Computed values

Calculations on the band of the antisymmetric Si-O stretch of OH bonded to Si (mixed with the Si-O stretch of O bonded to Hf and Si; 2 modes per cell) at the reacting site before the step O-H* + (O)2Hf(NEtMe)2* → (O)3Hf(NEtMe)* + HNEtMe (earlier: Hf(NEtMe)4 binds at O-H and loses NEtMe as HNEtMe, then the grafted group loses NEtMe as HNEtMe to another O-H) on SiO2 (amorphous, surface OH: 4.1 nm⁻²) (1.5 nm² cell) with rev-vdW-DF2 (remark: not checked against measurements; one small patch, and a learned potential made the glass) yield an out-of-plane IR intensity per cell of 320 km/mol.
With PBEsol, we obtain for the band of the bend of GeH bonded to two Ge and Si (mixed with the bend of GeH bonded to Ge and two Si; 2 modes per cell) on hydrogen-terminated Si0.5Ge0.5(100) (2×1 reconstruction, one hydrogen atom at each end of every dimer) (1.2 nm² cell) (remark: not checked against measurements; one random arrangement of the alloy) an out-of-plane IR intensity per cell of 0.4 km/mol.
Calculations on the band of the antisymmetric N-H stretch of weakly hydrogen-bonded NH2 bonded to Si (2 modes per cell) at the reacting site after the step N-H* + HfBr4 → N-HfBr3* + HBr on β-Si3N4(0001) with surface densities of 6.0 nm⁻² for NH2 and 6.0 nm⁻² for NH (1.5 nm² cell) with r²SCAN+rVV10 (remark: not checked against measurements; the product may have lower forms) yield an out-of-plane IR intensity per cell of 0.2 km/mol.
With r²SCAN+rVV10, we obtain for the band of the antisymmetric N-C stretch of CH3 bonded to N (mixed with the rock of CH3 bonded to N; one mode per cell) at the reacting site after the step SiMe3(NMe2) → SiMe3* + NMe2* on clean Mo(110) (1.1 nm² cell) (remark: not checked against measurements; the product may have lower forms) an out-of-plane IR intensity per cell of 0.0 km/mol.
Calculations on the band of the bend of OH bonded to two Al (mixed with the bend of CH bonded to two C and Ru; the highest in wavenumber of 3 such; one mode per cell) at the reacting site after the step Ru(chd)(CO)3 → Ru(chd)(CO)2* + CO (chd = 1,3-cyclohexadiene) on OH-terminated α-Al2O3(0001) with 15.3 bridging OH nm⁻² (1.4 nm² cell) with PBEsol (remark: not checked against measurements; the product may have lower forms) yield an out-of-plane IR intensity per cell of 1.4 km/mol.
Calculations on the band of the Ge-C stretch of CH3 bonded to Ge (one mode per cell) at the reacting site before the step CH3* + H* → CH4(g) (at two bonded surface atoms (Ge-CH3 and Ge-H)) on Si(110) with adsorbed H covering the rest of the surface (1.3 nm² cell) with PBEsol (remark: not checked against measurements) yield an out-of-plane IR intensity per cell of 1.9 km/mol.
Calculations on the band of the antisymmetric N-C stretch of CH3 bonded to N (mixed with the rock of CH3 bonded to N; the lower in wavenumber of 2 such; one mode per cell) at the reacting site after the step SiMe2(NMe2)2 → SiMe2(NMe2)* + NMe2* on HfO2(-111) (monoclinic, clean surface) (1.3 nm² cell) with PBEsol (remark: not checked against measurements; the product may have lower forms; rough, from few k-points) yield an I_IR per cell (in-plane, x + y) of 22 km/mol.
Calculations on the band of the symmetric C-H stretch of CH3 bonded to Pt (3 modes per cell) at the reacting site after the step Pt(MeCp)Me3 → C9H15Pt* + H* (Pt(MeCp)Me3 dissociates at a C-H bond of the ring's methyl) on clean Ru(0001) (1.0 nm² cell) with rev-vdW-DF2 (remark: not checked against measurements; the product may have lower forms) yield an out-of-plane IR intensity per cell of 21 km/mol.
Calculations on the band of the bend of OH bonded to two Zn (the lower in wavenumber of 2 such; one mode per cell) at the reacting site after the step O-H* + Si(OEt)4 → O-Si(OEt)3* + EtOH on InGaZnO4 (amorphous, surface OH: 6.9 nm⁻²) (1.2 nm² cell) with PBEsol (remark: not checked against measurements; one small patch, and a learned potential made the glass; the product may have lower forms; rough, from few k-points) yield an I_IR per cell (in-plane, x + y) of 31 km/mol.
With r²SCAN+rVV10, we obtain for the band of the Hf-Cl stretch of Cl bonded to Hf (one mode per cell) at the reacting site after the step HfCl4 → HfCl3* + Cl* on bare monoclinic ZrO2(-111) (1.3 nm² cell) (remark: not checked against measurements; the product may have lower forms; less sure, as it couples to atoms that were held) an out-of-plane IR intensity per cell of 28 km/mol.